Simulation summary

formula	space group	case	functional	remark	formation energy [eV]
tetragonal TiW<sub>2</sub>Al<sub>5</sub>	P4/mmm, #123	neutral Ti vacancy (V<sub>Ti</sub>), 32-atom cell, from the pure elements	GGA-PBEsol	-	1.53
orthorhombic CaSn<sub>2</sub>S<sub>5</sub>	Pmmn, #59	neutral Ca vacancy (V<sub>Ca</sub>), 32-atom cell, from the pure elements	optB86b-vdW	doubtful: it includes the strain energy of another functional's geometry	6.67